polar orthorhombic (Pca21) ZrO₂ with Te on 6.25% of the cation sites, stress-free, one SQS (Zr₃₀Te₂O₆₄), homogeneous switching, polar layers become spacers and spacers become polar / r2SCAN meta-GGA (remark: not checked against measurements) / energy of the switched state referenced to the as-built state, dopants staying on the same sites 0.0 meV per formula unit / Ps along c (ΔP/2) 47.7 μC/cm²